When the reaction Ru(cymene)(tmm)* → Ru(CH2C(CH)CH2)(cymene)* + H* on Ru(0001) precovered with 7.5 CO per nm² (1.59 nm² cell, cymene: p-cymene, tmm: trimethylenemethane) is calculated with RPBE//rev-vdW-DF2 (remark: a lower path may have been missed; any barrier to entering the layer is left out), the energy of the transition state relative to the gas-phase reactant is 1.98 eV. We ran r2SCAN+rVV10//rev-vdW-DF2 on the elementary step *N2H4 → 2 *NH2 on Mo(321) in the presence of 3.6 preadsorbed N(CH3)2 species per nm² (simulation cell of 1.11 nm² in the surface plane) (remark: the same calculation in rev-vdW-DF2 missed its lab check on clean surfaces' barriers; any barrier to entering the layer is left out) and found that its energy of the transition state relative to the gas-phase reactant is -0.82 eV.